DFT results

crystal; space group; case; functional; result
TiTa2Nb5; I4/mmm; on the lattice of TiTa2W5; HSE06; density of states within about 0.2 eV of the Fermi energy 1.083 states/eV per atom
tetragonal TiPd5Si4; P4/mmm; using the TiRu5Si4 cell parameters; PBEsol; "density of states within about 0.2 eV of the Fermi energy 0.540 states/eV per atom; spin polarisation near the Fermi level 2.02 %; maximum site-projected spin moment 0.331 μ_B"
tetragonal ScTiAu4Al2; P4/mmm; -; BLYP; density of states within about 0.2 eV of the Fermi energy 0.386 states/eV per atom
Y3Zn; P4/mmm; -; MS2; "density of states within about 0.2 eV of the Fermi energy 1.218 states/eV per atom; average Fermi velocity 2.324 10⁵ m/s"
LuCoIrGe2; I-4m2; on the lattice of LaCoIrGe2; HISS; density of states within about 0.2 eV of the Fermi energy 0.209 states/eV per atom
WAlC2; P3m1; -; TM; "density of states within about 0.2 eV of the Fermi energy 0.434 states/eV per atom; average Fermi velocity 3.141 10⁵ m/s"
2H-Ag; -; -; v2-sregTM; "density of states within about 0.2 eV of the Fermi energy 0.283 states/eV per atom; average Fermi velocity 13.40 10⁵ m/s"
tetragonal Ni2CuSi; I4/mmm; -; r2SCAN; "density of states within about 0.2 eV of the Fermi energy 0.494 states/eV per atom; average Fermi velocity 5.313 10⁵ m/s"
Cs2AgPbF6; Fm-3m; -; TM; density of states within about 0.2 eV of the Fermi energy 0.153 states/eV per atom
tetragonal HfMo3N4; I4/mmm; using the HfTi3N4 cell parameters; HSE06; density of states within about 0.2 eV of the Fermi energy 0.462 states/eV per atom
orthorhombic MgZr3Pt2CuAl2; Amm2; -; TM; density of states within about 0.2 eV of the Fermi energy 0.399 states/eV per atom
tetragonal Fe3Ir4Ga; P4/mmm; -; PBEsol; "density of states within about 0.2 eV of the Fermi energy 0.998 states/eV per atom; spin polarisation near the Fermi level -25.42 %; G_VRH 75.86 GPa; Young's modulus (Voigt–Reuss–Hill average) 205.9 GPa; second-order elastic constant C11 383.7 GPa; second-order elastic constant C12 108.2 GPa"
tetragonal Ti3Zn2Si; P4/mmm; using the Ti3Zn2Ga cell parameters; r2SCAN; "density of states within about 0.2 eV of the Fermi energy 0.911 states/eV per atom; direction-averaged Drude plasma frequency 4.245 eV; basal-plane Drude plasma energy ħω_p 4.812 eV; Drude plasma energy ħω_p along the c axis 2.780 eV; directionally averaged resistivity–mean free path product 10.07 10⁻¹⁶ Ω m²; ρλ figure of merit for basal-plane transport 7.614 10⁻¹⁶ Ω m²"
TiMo2SiC4; P3m1; -; vdW-DF-C09; density of states within about 0.2 eV of the Fermi energy 0.255 states/eV per atom
tetragonal Nb3Au2; I4/mmm; -2.4% (001) biaxial strain; mBEEF; "density of states within about 0.2 eV of the Fermi energy 0.676 states/eV per atom; strain-induced change in total energy 19.04 meV atom⁻¹; mean in-plane normal stress in the tension-positive convention -7.075 GPa"
hexagonal YRuGa; P-6m2; -; HSE06; "density of states within about 0.2 eV of the Fermi energy 0.515 states/eV per atom; average Fermi velocity 6.071 10⁵ m/s"